First-principles data

Within a learned potential, in random cells that it relaxed and DFT didn't, AlSc3O6 (R-3) (pair: Al Sc) is found to have an ordering energy by a learned potential, in cells that it relaxed and DFT didn't of 94 meV per atom.